short-circuited TaN(111)/wz-GaN(0001)/TaN(111) heterostructure with each electrode terminated by its Ta plane, monodomain film 8 cation layers thick, rock-salt-type TaN strained into registry with it by r²SCAN+rVV10 (remark: not checked against measurements; an interface reacted; a band edge is near the Fermi level in r2SCAN+rVV10, so carriers may spill into the film) -> ratio of the out-of-plane polarization in the middle of the film to that of the bulk 99 %
a shorted capacitor of polar (Pca21) ZrO2 (001) between Ti-ended TiN(111) electrodes, 6 cation planes thick, rock-salt TiN strained to fit the film, abrupt single-domain model, polarization counted from cubic fluorite by r²SCAN+rVV10 (remark: not checked against measurements; the film is so thin that its interfaces distort its middle) -> ratio of the out-of-plane polarization in the middle of the film to that of the bulk 76 %
short-circuited Mo(110)/wurtzite Al0.67Sc0.33N(0001)/Mo(110) capacitor, 8 cation planes thick, ordered alloy with zigzag chains of the rarer cation, bcc Mo strained to fit the film, abrupt single-domain model, with 1 N added for each outermost cation at its top interface, polarized toward the top interface by r²SCAN+rVV10 (remark: not checked against measurements) -> ratio of the out-of-plane polarization in the middle of the film to that of the bulk 105 %
short-circuited Pt(111)/wurtzite Al0.67Sc0.33N(0001)/Pt(111) capacitor, 8 cation planes thick, ordered alloy with zigzag chains of the rarer cation, fcc Pt strained to fit the film, abrupt single-domain model, with Al in place of all the outermost cations at its top interface, polarized toward the top interface by r²SCAN+rVV10 (remark: not checked against measurements) -> ratio of the out-of-plane polarization in the middle of the film to that of the bulk 100 %
short-circuited Ru(0001)/Hf0.5Zr0.5O2(111)/Ru(0001) capacitor with a polar Pca2_1 film, cation-ordered monodomain film of 8 cation layers, hcp Ru electrodes strained to the film lattice, sharp interfaces, P relative to cubic fluorite by r²SCAN+rVV10 (remark: not checked against measurements) -> ratio of the out-of-plane polarization in the middle of the film to that of the bulk 107 %
P4mm BaTiO3(001) ferroelectric capacitor with RuO2-terminated SrRuO3(001) top and bottom electrodes in short circuit, t_FE = 17 cation layers, BaO-terminated, film strain ε_xx = ε_yy = -1%, cubic perovskite SrRuO3 strained to the FE lattice, sharp interfaces, single domain by r²SCAN+rVV10 (remark: not checked against measurements; a band edge is near the Fermi level in r2SCAN+rVV10, so carriers may spill into the film) -> ratio of the out-of-plane polarization in the middle of the film to that of the bulk 71 %
short-circuited TaC(111)/wz-AlN(0001)/TaC(111) heterostructure with each electrode terminated by its Ta plane, 8 cation layers thick, rock-salt TaC strained to match the film, abrupt interfaces, single domain by r²SCAN+rVV10 (remark: not checked against measurements) -> ratio of the out-of-plane polarization in the middle of the film to that of the bulk 98 %
P4mm PbTiO3(001) ferroelectric capacitor with SrO-terminated SrRuO3(001) top and bottom electrodes in short circuit, 17 cation planes thick, ending in TiO2, cubic perovskite SrRuO3 strained to fit the film, abrupt single-domain model, with Hf in place of all the outermost cations at its top interface, polarized toward the top interface by r²SCAN+rVV10 (remark: not checked against measurements; a band edge is near the Fermi level in r2SCAN+rVV10, so carriers may spill into the film) -> ratio of the out-of-plane polarization in the middle of the film to that of the bulk 65 %